Computed values

According to PBE, Cd2Nb2O7 [Fd-3m] has a formation energy of -2.11 eV atom⁻¹.

According to MACE-MPA-0 (machine-learned potential), HfTi4N5 [Immm] has a formation energy of -1.78 eV atom⁻¹.

According to PBE+U, Sr3V2IrO9 [C2/c] has a formation energy of -2.61 eV atom⁻¹.

At the PBE level, CuGaCr2Se6 [R3] (remark: doubtful: it includes the strain energy of another functional's geometry) shows a formation energy of -0.35 eV atom⁻¹.